DFT results

In experiments on TiN (Fm-3m), the shear modulus is 173 GPa (Brillouin scattering), the Young's modulus is 440 GPa, the C11 is 625 GPa (cubic) and the C12 is 165 GPa (cubic). With vdW-DF-cx, we obtain for titanium nitride (TiN) a density of states within about 0.2 eV of the Fermi energy of 0.407 states/eV per atom, an average band velocity magnitude at EF of 7.285 10⁵ m/s, a GH of 198.1 GPa, a Young's modulus E in the Hill approximation of 484.2 GPa, an elastic constant C11 of 629.1 GPa and an elastic constant C12 of 120.7 GPa.
With LDA, we obtain for WN in P-6m2 (on the lattice of TaN) a density of states within about 0.2 eV of the Fermi energy of 0.512 states/eV per atom and an average band velocity magnitude at EF of 6.944 10⁵ m/s.
Calculations on NiSi in P63/mmc (started as NiAs type) with PBEsol yield a density of states within about 0.2 eV of the Fermi energy of 0.419 states/eV per atom, an average band velocity magnitude at EF of 7.254 10⁵ m/s and an energy difference ΔE with respect to the P213 phase of 17.16 meV/atom.
Calculations on La₂ScTa in Pmm2 with LDA yield a density of states within about 0.2 eV of the Fermi energy of 1.288 states/eV per atom.